Simulation summary

Ti4N4IBr3 (P4mm), wavelength: 850, thickness: 1500, diameter: 30, bias: 3, gap: HSE06, bands: hse06 / a photodiode's simulation (drift-diffusion, with HSE06's gap and carriers and r2SCAN's spectrum) / quantum efficiency at 850 nm 85 % / saturation current density 1857.7 A/cm²
chalcopyrite CdSiAs2, wavelength: 850, thickness: 800, diameter: 10, bias: 2.8, gap: HSE06, bands: hse06 / a photodiode's simulation (drift-diffusion, with HSE06's gap and carriers and r2SCAN+rVV10's spectrum) / quantum efficiency at 850 nm 0.00 % / bandwidth-efficiency product 0.00 GHz